unsupported (0001)-oriented slab of 6 cation layers from the P-3m1 hexagonal polymorph of La$_{2}$O$_{3}$, 2×2 surface cell of 53 Å² with 1 Sc on La sites in the outermost cation layer, unterminated, Miller indices referred to a 3.9 × 3.9 × 6.1 Å cell
functional: one-shot HSE06 on r²SCAN+rVV10 orbitals and geometries
remark: the same calculation in r2SCAN+rVV10 missed its lab check; includes a lasting rearrangement of the host
segregation energy from the film's middle (negative if favorable): -0.288 eV per Sc